Calculations on In₂SnTe [I-42d] with r²SCAN yield a formation energy of -0.2 eV per atom.
With r²SCAN+rVV10, we obtain for Hg₂BeTe₃ [Cmc2₁] a formation energy of -0.2 eV per atom.
With r²SCAN, we obtain for Hf2Zr2O [P4/mmm] a formation energy of -1.2 eV per atom.
With r²SCAN, we obtain for Lu₂WO₆ [P4₂/mnm] a formation energy of -3.2 eV per atom.